Simulation summary

Crystal, Space group, Method, Theoretical density [g cm⁻³], Average nearest-neighbour interatomic distance [Å], Cell length a [Å], Unit cell dimension c [Å], Mean interatomic distance between barium and its 6 nearest neighbouring atoms [Å], Mean interatomic distance between calcium and its 6 nearest neighbouring atoms [Å]
BaCa2O6Se, R-3, HSE06, 4.607, 1.993, 5.962, 13.79, 2.623, 2.392